Simulation summary

Crystal	Space group	System	Theory	Remark	Result
Ba19Se21	P-1, #2	(-213) surface plane	the study of adsorption in HSE06+D4 (starting from r2SCAN+rVV10's structures)	-	H adsorption energy (HSE06+D4) 0.48 eV
GeSi2N4	P63/m	-	r²SCAN	-	net spin moment 0.00 Bohr magnetons per atom
TlBa6Lu2Ta3O18	C2/m, #12	-	r²SCAN	-	density 8.24 g/cm³; energy above the convex hull of competing phases -1 meV per atom; energy of cohesion 6.45 eV/atom
MgPd2Zn2	P-3m1	(01-11) surface	r²SCAN	on (01−11), next to Pd and Zn	DFT-r2SCAN energy of side-by-side H2 dissociation products -0.22 eV
PtRuP8F24	Amm2, #38	(211) surface plane	r2SCAN+rVV10	perhaps lowered by a distortion	surface formation energy 0.10 J/m^2
NaPtRhO4	Pnma, #62	-	r²SCAN	-	atomic volume 10.8 Å³/atom
SiAsSe	Pnna	-	HSE06+D3	-	calculated E_gap 2.73 eV
Cu3WAsSe3	I-43m, #217	spin-paired calculation	r²SCAN	-	atomic volume 21.9 Å³/atom
Ti5TaW3	P31m, #157	(10-10) surface plane	PET-MAD, on structures that it relaxed and DFT didn't	on (10−10), next to Ti	dissociative adsorption barrier of gas-phase CH4 (MLIP, on MLIP-relaxed structures) 0.17 eV; ETS for CH4 dissociation (relaxed and evaluated with an ML potential) 0.17 eV; CH4 dissociation final-state energy EFS (adjacent fragments, ML potential energies and geometries) -1.48 eV
SrSi7N10	Pc, #7	-	HSE	-	calculated lowest direct bandgap 5.54 eV; calculated SOC-corrected band gap 5.33 eV
ScCoSi	P-62m, #189	-	r²SCAN	-	formation energy of the most stable exchange antisite pair 1.81 eV
Cu27Se16	Pmm2, #25	(011) surface plane	r²SCAN	-	surface formation energy 0.35 J/m^2